Computed values

With r2SCAN, we obtain for interstitial Ni in diamond cubic Si (Fd-3m) (charge 0) (remark: such values missed their lab check; one k-point can split like atoms by about 0.3 eV; the frozen core may make Si's shifts 10 to 20% too large) a Si 2p XPS binding energy shift from the pristine host (initial-state approximation, one atom 4.4 Å away from the defect center) of 0.04 eV and an initial-state chemical shift of the Si 2p binding energy with respect to the defect-free host, averaged over 3 atoms located 4.5 Å from the center of the defect of 0.08 eV.